Simulation summary

[HSE06] V_O + F near the interface of amorphous SiO₂ on beta-Ga₂O₃(2̄01), depth 1.0 Å in β-Ga₂O₃ (from interface 1) (remark: one site in one model; this method missed its lab check): (+1/0) charge transition level above the VBM of β-Ga₂O₃ = 4.13 eV